First-principles data

r²SCAN+rVV10 gives the reaction Hf-O + HBr → Hf-Br + H-O of one molecule with one Hf-O bond in amorphous phase of HfAl₂O₅ (at one 2.04 Å bond picked for a low transition state and for a low product, with the attacked Hf bonded to 7 O, and the leaving O to 3 Hf at angles of 99° and 111° to the bond, in the product) (remark: a learned potential made the glass; other bonds change too; the molecule falls apart with no barrier) a Bader charge on the attacked Hf atom of 2.58 e, a leaving O Bader charge of -1.43 e, a Bader charge of the molecule-derived Br of -0.65 e and a Bader charge on the transferred H atom of 0.62 e.